r2SCAN+rVV10 gives a single Al atom adsorbed on clean orthorhombic NiSi(010) (Pnma axes, b shortest) (remark: the thin slab distorts; the surface is metastable, as it has a lower form) a shortest interatomic distance to Ni at the equilibrium adsorption site (lowest in energy) of 2.40 Å, a Δz from the clean surface's topmost atom, at the most stable binding site of 0.92 Å, a net atomic charge from Bader analysis at the most stable site of 1.55 e and an absolute Hirshfeld spin moment of the adatom at its most stable site of 0.00 Bohr magnetons. r²SCAN gives an excess Ag atom in non-crystalline Ta₅₀N₃₂O₁₈ (largest-void insertion with ionic relaxation, mean of the per-site values) (remark: a learned potential made the glass) an electrons lost by Ag at its resting site (Bader analysis) of 0.33 e, an atomic volume of Ag at its relaxed site from Bader analysis of 16.9 Å3, a magnetic moment of Ag at rest of 0.0 Bohr magnetons and a distance from Ag to its nearest neighbor at rest of 2.24 Å. r2SCAN+rVV10//rev-vdW-DF2 predicts that the elementary step Al(N(CH₃)₂)(C₂H₅)₂* → N(CH₃)₂* + Al(C₂H₅)₂* on Al₃Ti(110) with Al termination (remark: the same calculation in rev-vdW-DF2 missed its lab check) has an activation barrier relative to the adsorbed reactant of 1.12 eV and a TS energy vs. gas-phase reactant of -0.86 eV. ωB97M(2)//PBE0-D3(BJ) gives the gas-phase reaction AgCl(thf) → AgCl + THF (thf: tetrahydrofuran) (remark: not checked against measurements) a reaction enthalpy for bond cleavage at 298 K of 99.4 kJ mol⁻¹.